DFT results

SCAN gives rock-salt TiN a mean density of states in a window of roughly ±0.2 eV centred on EF of 0.405 states/eV per atom and a mean Fermi speed of 7.327 10⁵ m/s.